Computed values

a collision-limit estimate on ωB97M-V//PBE0-D3(BJ) predicts that the gas-phase reaction [AlCl2(OAc)]2 → 2 AlCl2(OAc) (remark: not checked against measurements) has a log10 of an upper bound on the high-pressure rate constant in s⁻¹ (200 °C) of 3.1, a log10 of an upper bound on the high-pressure rate constant in s⁻¹ (300 °C) of 6.1 and a log10 of an upper bound on the high-pressure rate constant in s⁻¹ (400 °C) of 8.1. a collision-limit estimate on CCSD(T)//PBE0-D3(BJ) predicts that the gas-phase reaction TiCl → Ti + Cl (remark: not checked against measurements; a ground state's spin is unsure) has a log10 of an upper bound on the high-pressure rate constant in s⁻¹ (200 °C) of -30.1, a log10 of an upper bound on the high-pressure rate constant in s⁻¹ (300 °C) of -22.3 and a log10 of an upper bound on the high-pressure rate constant in s⁻¹ (400 °C) of -16.8. a collision-limit estimate on ωB97M(2)//PBE0-D3(BJ) predicts that the gas-phase reaction Mo(CO)5(PMe3) → Mo(CO)5 + PMe3 (remark: not checked against measurements) has a log10 of an upper bound on the high-pressure rate constant in s⁻¹ (200 °C) of -4.5, a log10 of an upper bound on the high-pressure rate constant in s⁻¹ (300 °C) of -0.5 and a log10 of an upper bound on the high-pressure rate constant in s⁻¹ (400 °C) of 2.2. a collision-limit estimate on ωB97M(2)//PBE0-D3(BJ) gives the gas-phase reaction Ba(guan)2 → Ba(guan) + guan (guan: N,N'-diisopropyl-2-dimethylamidoguanidinato) (remark: not checked against measurements) a log10 of an upper bound on the high-pressure rate constant in s⁻¹ (200 °C) of -21.1, a log10 of an upper bound on the high-pressure rate constant in s⁻¹ (300 °C) of -13.7 and a log10 of an upper bound on the high-pressure rate constant in s⁻¹ (400 °C) of -8.6. a collision-limit estimate on ωB97M-V//PBE0-D3(BJ) gives the gas-phase reaction Li(acnac) → Li + acnac (acnac: 4-methylamino-3-penten-2-onato) (remark: not checked against measurements) a log10 of an upper bound on the high-pressure rate constant in s⁻¹ (200 °C) of -30.9, a log10 of an upper bound on the high-pressure rate constant in s⁻¹ (300 °C) of -22.5 and a log10 of an upper bound on the high-pressure rate constant in s⁻¹ (400 °C) of -16.7. a collision-limit estimate on CCSD(T)//PBE0-D3(BJ) predicts that the gas-phase reaction [InMe2(NMe2)]2 → 2 InMe2(NMe2) (remark: not checked against measurements) has a log10 of an upper bound on the high-pressure rate constant in s⁻¹ (200 °C) of -3.1, a log10 of an upper bound on the high-pressure rate constant in s⁻¹ (300 °C) of 0.9 and a log10 of an upper bound on the high-pressure rate constant in s⁻¹ (400 °C) of 3.7. a collision-limit estimate on ωB97M-V//PBE0-D3(BJ) gives the gas-phase reaction AlMe2Cl → AlMeCl + Me (remark: not checked against measurements) a log10 of an upper bound on the high-pressure rate constant in s⁻¹ (200 °C) of -21.3, a log10 of an upper bound on the high-pressure rate constant in s⁻¹ (300 °C) of -14.4 and a log10 of an upper bound on the high-pressure rate constant in s⁻¹ (400 °C) of -9.6. a collision-limit estimate on PBE0-D3(BJ) gives the gas-phase reaction CoCp(CO)(CNMe) → CoCp(CNMe) + CO (CNMe: methyl isocyanide) (remark: not checked against measurements) a log10 of an upper bound on the high-pressure rate constant in s⁻¹ (200 °C) of 3.8, a log10 of an upper bound on the high-pressure rate constant in s⁻¹ (300 °C) of 6.3 and a log10 of an upper bound on the high-pressure rate constant in s⁻¹ (400 °C) of 8.1. a collision-limit estimate on CCSD(T)//PBE0-D3(BJ) gives the gas-phase reaction As(OH) → As + OH (remark: not checked against measurements) a log10 of an upper bound on the high-pressure rate constant in s⁻¹ (200 °C) of -17.9, a log10 of an upper bound on the high-pressure rate constant in s⁻¹ (300 °C) of -12.1 and a log10 of an upper bound on the high-pressure rate constant in s⁻¹ (400 °C) of -8.0. a collision-limit estimate on PBE0-D3(BJ) gives the gas-phase reaction NBr → N + Br (remark: not checked against measurements) a log10 of an upper bound on the high-pressure rate constant in s⁻¹ (200 °C) of -10.5, a log10 of an upper bound on the high-pressure rate constant in s⁻¹ (300 °C) of -6.1 and a log10 of an upper bound on the high-pressure rate constant in s⁻¹ (400 °C) of -3.0. a collision-limit estimate on r²SCAN-D4//PBE0-D3(BJ) predicts that the gas-phase reaction [AlH2(SMe)]2 → 2 AlH2(SMe) (remark: not checked against measurements) has a log10 of an upper bound on the high-pressure rate constant in s⁻¹ (200 °C) of -1.5, a log10 of an upper bound on the high-pressure rate constant in s⁻¹ (300 °C) of 2.2 and a log10 of an upper bound on the high-pressure rate constant in s⁻¹ (400 °C) of 4.7. a collision-limit estimate on PBE0-D3(BJ) predicts that the gas-phase reaction SiCp(NMe2)3 → Si(NMe2)3 + Cp (remark: not checked against measurements) has a log10 of an upper bound on the high-pressure rate constant in s⁻¹ (200 °C) of -12.0, a log10 of an upper bound on the high-pressure rate constant in s⁻¹ (300 °C) of -6.2 and a log10 of an upper bound on the high-pressure rate constant in s⁻¹ (400 °C) of -2.2. a collision-limit estimate on ωB97M-V//PBE0-D3(BJ) gives the gas-phase reaction BiMe2(NHtBu) → BiMe2 + NHtBu (remark: not checked against measurements) a log10 of an upper bound on the high-pressure rate constant in s⁻¹ (200 °C) of -3.5, a log10 of an upper bound on the high-pressure rate constant in s⁻¹ (300 °C) of 0.6 and a log10 of an upper bound on the high-pressure rate constant in s⁻¹ (400 °C) of 3.4. a collision-limit estimate on r²SCAN-D4//PBE0-D3(BJ) predicts that the gas-phase reaction ZrCl(OiPr)3 → ZrCl(OiPr)2 + OiPr (remark: not checked against measurements) has a log10 of an upper bound on the high-pressure rate constant in s⁻¹ (200 °C) of -31.1, a log10 of an upper bound on the high-pressure rate constant in s⁻¹ (300 °C) of -22.1 and a log10 of an upper bound on the high-pressure rate constant in s⁻¹ (400 °C) of -15.8. a collision-limit estimate on PBE0-D3(BJ) predicts that the gas-phase reaction AlMe2(iPr-amd) → AlMe2 + iPr-amd (iPr-amd: N,N'-diisopropylacetamidinato) (remark: not checked against measurements) has a log10 of an upper bound on the high-pressure rate constant in s⁻¹ (200 °C) of -33.9, a log10 of an upper bound on the high-pressure rate constant in s⁻¹ (300 °C) of -24.4 and a log10 of an upper bound on the high-pressure rate constant in s⁻¹ (400 °C) of -17.8. a collision-limit estimate on PBE0-D3(BJ) gives the gas-phase reaction BiEt2 → BiEt + Et (remark: not checked against measurements) a log10 of an upper bound on the high-pressure rate constant in s⁻¹ (200 °C) of 2.9, a log10 of an upper bound on the high-pressure rate constant in s⁻¹ (300 °C) of 5.8 and a log10 of an upper bound on the high-pressure rate constant in s⁻¹ (400 °C) of 7.8. a collision-limit estimate on ωB97M(2)//PBE0-D3(BJ) gives the gas-phase reaction Fe(dmbd)(CO)3 → Fe(CO)3 + dmbd (dmbd: 2,3-dimethylbutadiene) (remark: not checked against measurements; far from the other functionals) a log10 of an upper bound on the high-pressure rate constant in s⁻¹ (200 °C) of -24.6, a log10 of an upper bound on the high-pressure rate constant in s⁻¹ (300 °C) of -16.6 and a log10 of an upper bound on the high-pressure rate constant in s⁻¹ (400 °C) of -11.0. a collision-limit estimate on r²SCAN-D4//PBE0-D3(BJ) gives the gas-phase reaction Ga(dmap) → Ga + dmap (dmap: 1-dimethylamino-2-propoxo) (remark: not checked against measurements) a log10 of an upper bound on the high-pressure rate constant in s⁻¹ (200 °C) of -27.2, a log10 of an upper bound on the high-pressure rate constant in s⁻¹ (300 °C) of -19.5 and a log10 of an upper bound on the high-pressure rate constant in s⁻¹ (400 °C) of -14.0. a collision-limit estimate on PBE0-D3(BJ) predicts that the gas-phase reaction Co(mmp)3 → Co(mmp)2 + mmp (mmp: 1-methoxy-2-methyl-2-propoxo) (remark: not checked against measurements; a ground state's spin is unsure) has a log10 of an upper bound on the high-pressure rate constant in s⁻¹ (200 °C) of 1.0, a log10 of an upper bound on the high-pressure rate constant in s⁻¹ (300 °C) of 4.6 and a log10 of an upper bound on the high-pressure rate constant in s⁻¹ (400 °C) of 7.0. a collision-limit estimate on PBE0-D3(BJ) predicts that the gas-phase reaction ReI5 → ReI4 + I (remark: not checked against measurements; a ground state's spin is unsure) has a log10 of an upper bound on the high-pressure rate constant in s⁻¹ (200 °C) of 2.1, a log10 of an upper bound on the high-pressure rate constant in s⁻¹ (300 °C) of 4.7 and a log10 of an upper bound on the high-pressure rate constant in s⁻¹ (400 °C) of 6.6. a collision-limit estimate on PBE0-D3(BJ) predicts that the gas-phase reaction Rh(MeCp)(chd) → Rh(MeCp) + chd (chd: 1,3-cyclohexadiene) (remark: not checked against measurements) has a log10 of an upper bound on the high-pressure rate constant in s⁻¹ (200 °C) of -15.7, a log10 of an upper bound on the high-pressure rate constant in s⁻¹ (300 °C) of -9.3 and a log10 of an upper bound on the high-pressure rate constant in s⁻¹ (400 °C) of -4.8. a collision-limit estimate on PBE0-D3(BJ) gives the gas-phase reaction ZnMe(hfac) → ZnMe + hfac (hfac: hexafluoroacetylacetonato) (remark: not checked against measurements) a log10 of an upper bound on the high-pressure rate constant in s⁻¹ (200 °C) of -27.4, a log10 of an upper bound on the high-pressure rate constant in s⁻¹ (300 °C) of -19.2 and a log10 of an upper bound on the high-pressure rate constant in s⁻¹ (400 °C) of -13.5. a collision-limit estimate on PBE0-D3(BJ) predicts that the gas-phase reaction [In(OtBu)]2 → 2 In(OtBu) (remark: not checked against measurements) has a log10 of an upper bound on the high-pressure rate constant in s⁻¹ (200 °C) of 4.5, a log10 of an upper bound on the high-pressure rate constant in s⁻¹ (300 °C) of 7.2 and a log10 of an upper bound on the high-pressure rate constant in s⁻¹ (400 °C) of 9.0. a collision-limit estimate on ωB97M-V//PBE0-D3(BJ) gives the gas-phase reaction ZrBr(NMe2)3 → ZrBr(NMe2)2 + NMe2 (remark: not checked against measurements) a log10 of an upper bound on the high-pressure rate constant in s⁻¹ (200 °C) of -21.5, a log10 of an upper bound on the high-pressure rate constant in s⁻¹ (300 °C) of -14.2 and a log10 of an upper bound on the high-pressure rate constant in s⁻¹ (400 °C) of -9.1. a collision-limit estimate on r²SCAN-D4//PBE0-D3(BJ) gives the gas-phase reaction Ti(NMe2)3(O2CH) → Ti(NMe2)3 + O2CH (remark: not checked against measurements) a log10 of an upper bound on the high-pressure rate constant in s⁻¹ (200 °C) of -31.8, a log10 of an upper bound on the high-pressure rate constant in s⁻¹ (300 °C) of -22.9 and a log10 of an upper bound on the high-pressure rate constant in s⁻¹ (400 °C) of -16.6. a collision-limit estimate on PBE0-D3(BJ) gives the gas-phase reaction AlMe3(NCMe) → AlMe3 + MeCN (NCMe: acetonitrile) (remark: not checked against measurements) a log10 of an upper bound on the high-pressure rate constant in s⁻¹ (200 °C) of 9.7, a log10 of an upper bound on the high-pressure rate constant in s⁻¹ (300 °C) of 11.1 and a log10 of an upper bound on the high-pressure rate constant in s⁻¹ (400 °C) of 12.0. a collision-limit estimate on PBE0-D3(BJ) gives the gas-phase reaction [Ga(NEtMe)3]2 → 2 Ga(NEtMe)3 (remark: not checked against measurements) a log10 of an upper bound on the high-pressure rate constant in s⁻¹ (200 °C) of 4.3, a log10 of an upper bound on the high-pressure rate constant in s⁻¹ (300 °C) of 7.4 and a log10 of an upper bound on the high-pressure rate constant in s⁻¹ (400 °C) of 9.5. a collision-limit estimate on PBE0-D3(BJ) gives the gas-phase reaction Bi(NMe2) → Bi + NMe2 (remark: not checked against measurements; a ground state's spin is unsure) a log10 of an upper bound on the high-pressure rate constant in s⁻¹ (200 °C) of 0.4, a log10 of an upper bound on the high-pressure rate constant in s⁻¹ (300 °C) of 3.1 and a log10 of an upper bound on the high-pressure rate constant in s⁻¹ (400 °C) of 4.9. a collision-limit estimate on ωB97M(2)//PBE0-D3(BJ) gives the gas-phase reaction [Sc(iBu)3]2 → 2 Sc(iBu)3 (remark: not checked against measurements) a log10 of an upper bound on the high-pressure rate constant in s⁻¹ (200 °C) of -0.4, a log10 of an upper bound on the high-pressure rate constant in s⁻¹ (300 °C) of 3.4 and a log10 of an upper bound on the high-pressure rate constant in s⁻¹ (400 °C) of 6.1. a collision-limit estimate on PBE0-D3(BJ) gives the gas-phase reaction PMe2I → PMe2 + I (remark: not checked against measurements) a log10 of an upper bound on the high-pressure rate constant in s⁻¹ (200 °C) of -8.5, a log10 of an upper bound on the high-pressure rate constant in s⁻¹ (300 °C) of -4.1 and a log10 of an upper bound on the high-pressure rate constant in s⁻¹ (400 °C) of -1.1. a collision-limit estimate on ωB97M(2)//PBE0-D3(BJ) predicts that the gas-phase reaction FeCpMe(CO)2 → FeCpMe(CO) + CO (remark: not checked against measurements; far from the other functionals) has a log10 of an upper bound on the high-pressure rate constant in s⁻¹ (200 °C) of -11.6, a log10 of an upper bound on the high-pressure rate constant in s⁻¹ (300 °C) of -6.2 and a log10 of an upper bound on the high-pressure rate constant in s⁻¹ (400 °C) of -2.4. a collision-limit estimate on PBE0-D3(BJ) predicts that the gas-phase reaction SnMe3(acac) → SnMe3 + acac (acac: acetylacetonato) (remark: not checked against measurements) has a log10 of an upper bound on the high-pressure rate constant in s⁻¹ (200 °C) of -13.9, a log10 of an upper bound on the high-pressure rate constant in s⁻¹ (300 °C) of -8.0 and a log10 of an upper bound on the high-pressure rate constant in s⁻¹ (400 °C) of -3.9.